DFT results

According to optB88-vdW, demicheleite-(Cl) (BiSCl) has a density of 5.84 g/cm³. In experiments on it, the density is 6.04 g/cm³ (298 K, X-ray).
At the r2SCAN level, MoNiP2 (P6_3/mmc, No. 194) shows a plasma energy in r2SCAN of 3.39 eV, a resistivity at 300 K of a square wire 8 nm wide in r2SCAN of 41.2 μΩ cm, a phonon-limited resistivity at 77 K by Ziman's formula in r2SCAN of 2.49 μΩ cm, a rise of the phonon-limited resistivity with temperature at 300 K in r2SCAN of 0.39 % per K, a Drude lifetime of the electrons at 300 K in r2SCAN of 19.6 fs and a ratio of the highest to the lowest resistivity by direction in r2SCAN of 1.02.
At the r2SCAN level, LaRh6Si4 (P-6m2, No. 187) shows a density of 8.89 g/cm³, an energy above competing phases of -26 meV/atom, a cohesive energy of 6.05 eV/atom and a states at Fermi level of 0.31 per eV per atom.
At the PBEsol level, KSCN (Ima2) shows a net moment of 0.00 μB per atom.
At the r2SCAN+rVV10 level, nitronium nitrate (N2O5) shows a net moment of 0.00 μB per atom.
At the HSE06 level, ZnMoTeO6 (P2_12_12, No. 18) shows a net moment of 0.00 μB per atom.
According to r2SCAN, Ca2PtAg (Fm-3m) has a net moment of 0.00 μB per atom.
At the r2SCAN level, Y2MgGa2 (P4/mbm, No. 127) shows a density of 4.86 g/cm³, an energy above competing phases of 18 meV/atom, a cohesive energy of 3.76 eV/atom and a states at Fermi level of 0.58 per eV per atom.